DFT results

With PBE0-D3(BJ)//ωB97X-D3(BJ), we obtain for the reactant complex of the gas-phase abstraction Ru(PhEt)(chd) + CH3 → Ru(cyclo[CH2CHCHCHCHCH])(PhEt) + CH4 (doublet; PhEt: ethylbenzene, chd: 1,3-cyclohexadiene) (remark: not checked against measurements) an enthalpy at 298 K relative to the separated reactants of -5.1 kJ/mol.

Calculations on the band of the O-H stretch of weakly hydrogen-bonded OH bonded to Hf and Si (one mode per cell) at the reacting site after the step Hf-O-H* + ZrCl4 → Hf-O-ZrCl3* + HCl (earlier: HfCl4 binds at O-H and loses Cl as HCl, then H2O replaces the grafted group's Cl with OH, releasing HCl (three times)) on (101)-oriented alpha-cristobalite SiO2 with 4.9 Q3 Si-OH surface sites per nm² (1.6 nm² per periodic cell) with DFT (PBEsol) (remark: not checked against measurements; the product may have lower forms) yield an infrared intensity (per cell, field normal to the surface) of 6.9 km/mol.

With HSE06 + transition-state theory with r2SCAN prefactors, we obtain for an O vacancy in amorphous Ga-Zn oxide (Ga:Zn = 1:2) (mean over sites) (remark: a learned potential made the glass; not checked against measurements) a log10 of the lowest-barrier hop's rate per second (charge +2, the vacancy moves, at 100 °C) of 3.0, a log10 of the lowest-barrier hop's rate per second (charge +2, the vacancy moves, at 250 °C) of 5.9 and a log10 of the lowest-barrier hop's rate per second (charge +2, the vacancy moves, at 400 °C) of 7.6.

Calculations on Na substituting for Ga at a mixed (a+c) threading dislocation in GaN [P63mc] (b = (1/3)⟨11-23⟩, u = [0001], gliding on (1-100), lowest-energy core of those found, linear defect density 1/(10.4 Å)) with r2SCAN meta-GGA (remark: not checked against measurements) yield a transition level above the bulk valence band (+1/0, at the core) of 0.81 eV, a transition level above the bulk valence band (0/-1, at the core) of 1.28 eV, a transition level above the bulk valence band (-1/-2, at the core) of 1.43 eV, a transition level above the bulk valence band (+1/0, in the bulk) of 0.12 eV, a transition level above the bulk valence band (0/-1, in the bulk) of 0.51 eV and a transition level above the bulk valence band (-1/-2, in the bulk) of 0.82 eV.